Calculated properties

Calculations on Co(Ni) in NiTeSe [P3m1] (1 in 9) with rev-vdW-DF2 yield a substitution energy E_sub of 0.0 eV.
Calculations on Pt(Pd) in Cu3Au-type PdCu3 (1 in 8) with PBE yield a substitution energy E_sub of -0.1 eV.
With PET-OMat-S (machine-learned potential), we obtain for Al(Cd) in CdZnSn2O6 [R3] (1 in 4) a substitution energy E_sub of -2.9 eV.
With SevenNet-0 (machine-learned potential), we obtain for I(Te) (site 2 of 3) in VMoSTe3 [P3m1] (1 in 12) (remark: doubtful: it includes the strain energy of another functional's geometry) a substitution energy E_sub of 0.1 eV.
With r2SCAN, we obtain for C substituting for N in AgNO2 [Imm2] (1 in 8) (remark: doubtful: it includes the strain energy of another functional's geometry) a substitution energy E_sub of -1.4 eV.
Calculations on B substituting for C in 3C-SiC [F-43m] (1 in 27) with PET-OMat-S (machine-learned potential) yield a substitution energy E_sub of 2.1 eV.
With PBE, we obtain for Ta(Sn) in ZnSnO3 [R3c] (1 in 8) (remark: doubtful) a substitution energy E_sub of -3.5 eV.
With MACE-MPA-0 (machine-learned potential), we obtain for Mn(V) in V2N3 [P-3m1] (1 in 14) a substitution energy E_sub of 1.8 eV.